A surface Mo atom (bonded to 10 Mo, and to 2 F and W of the adsorbate; 0.1 Å below the adsorbate-free surface's top heavy atom) beside intact adsorbed WF6 on clean Mo(110) surface (adsorption density 0.89 nm⁻²) was studied in r2SCAN ΔSCF on r2SCAN+rVV10 geometries (remark: its lab check passed, but had no case like this; partly dissociated, with a bond stretched by over 18%; at best metastable, as a reacted form is lower), where its molybdenum 3d5/2 electron binding energy below the Fermi level after calibration against a single experimental peak equals 227.91 eV, its Mo 3d5/2 chemical shift referenced to the substrate's own Mo 3d5/2 line equals 0.01 eV, its initial-state Mo 3d5/2 chemical shift referenced to the substrate signal equals 0.05 eV and its final-state contribution to the Mo 3d5/2 core-level shift relative to the substrate peak equals -0.04 eV.